We ran r2SCAN on monoclinic InGa2Te3 (C2/m) and found that its atomic volume is 34.0 Å³ per atom.

When KCuO (I4/mmm) is calculated with r2SCAN+U+rVV10, the ρ_calc is 3.43 g/cm^3 and the decomposition energy (negative if stable) is -58 meV/atom. As measured, KCuO (KAgO type, I-4m2) has a density of 3.27 g/cm³ (directly measured density).

When rhombohedral Ba3Ru2O9 (R-3c) is calculated with r2SCAN, the shear modulus is 31 GPa and the elastic modulus (E) is 82 GPa.

We ran HSE06 on tetragonal iron trialuminide (P4_2/mnm) and found that its BTE-calculated a-axis lattice thermal conductivity κL at T = 300 K at the HSE06 level is 11.05 W m⁻¹ K⁻¹, its phononic thermal conductivity κph parallel to the crystallographic b axis at 300 K from the BTE at the HSE06 level is 11.05 W m⁻¹ K⁻¹, its κL along c at 300 K (HSE06, phonon BTE) is 8.94 W m⁻¹ K⁻¹, its HSE06 BTE mean free path Λ50 at 50% thermal conductivity accumulation at 300 K is 53.2 nm, its Tr(κL)/3 of the isotope-pure crystal at 300 K from the phonon Boltzmann equation with HSE06 is 10.37 W m⁻¹ K⁻¹ and its 4ph share of the total scattering rate of heat-carrying phonons at 300 K (HSE06 phonon BTE) is 3.4 %. In the lab, FeAl3 (C2/m) shows a thermal conductivity of 7.95 W/(m K) (thin reaction layer between steel and cast Al).